DFT results

crystal  functional  remark  E_ads at the most favorable site, referenced to the isolated atom, positive for binding [eV]  ΔETS for atom permeation, referenced to the gas-phase atom [eV]  energy at the most stable site relative to an adatom on the pristine sheet [eV]  ΔETS for passing through the sheet (ref. adatom on pristine sheet) [eV]
one Ca atom on free-standing graphene with a single C vacancy  rev-vdW-DF2 on r²SCAN+rVV10 geometries  the same calculation in r2SCAN+rVV10 missed its lab check  3.58  2.21  -2.67  3.13